Computed values

MS0 gives Sn6Te2Se3 in C2 (remark: doubtful: it includes the strain energy of another functional's geometry) an enthalpy of mixing ΔH_mix from the C2/m end members Sn6Se5 and Sn6Te5 of -0.827 meV/atom.